First-principles data

baddeleyite-type hafnia, Sc-on-Hf substitution paired with a Ti-on-Hf substitution by HSE06 hybrid DFT => net spin moment (charge +2) 3 μB, net spin moment (charge 0) 1 μB, net spin moment (charge -1) 0 μB, net spin moment (charge -2) 1 μB, net spin moment (charge -3) 2 μB
monoclinic Cr3Se4, neutral Se-site vacancy, under Se-rich conditions, 4i site with fractional coordinates 0.12, 0, 0.45 by r2SCAN meta-GGA => unrelaxed formation energy 2.74 eV, change of net moment 2 μB
SrScSi4N7 in P63mc, (10-10) surface, ending in N over SrSi (out of SrScSi), 2 N, Sc (out of SrScSi), 2 Si, 2 N and Si2N3, from the bulk band edges by HSE06 hybrid DFT => electron affinity 0.53 eV
orthorhombic PdSe2 in Pbca, dilute Mn solute by r2SCAN+rVV10 (remark: it replaces Pd; with a chemical potential of -0.94 eV for the replaced atom) => heat of solution from its element -1.13 eV
(100)-oriented nickel(II) oxide surface in Fm-3m, #225, terminated by NiO over NiO, from the bulk band edges by HSE06 hybrid DFT => ionization energy 5.75 eV; vs lab value: NiO (Fm-3m): ionisation energy 5.4 eV
(001)-oriented Ga7ScN8 surface in Cm, #8, terminated by Ga2N2 over Ga2N2 and ScGaN2, from the bulk band edges by HSE06 hybrid DFT => ionization energy 6.37 eV
lanthana, vacancy-mediated Ge diffusion on the La sublattice, hexagonal, doubly negative by RPA+ on HSE06's orbitals (remark: The lowest form's or the saddle's largest moves, in the smaller cell and then in HSE06, add up to over 0.8 Å, so HSE06's value is less sure; this method missed its lab check) => migration barrier (within the (0 0 1) plane) 2.23 eV
cubic potassium hexachlorotellurate in Fm-3m, #225 by r2SCAN+rVV10 => formation energy -1.51 eV per atom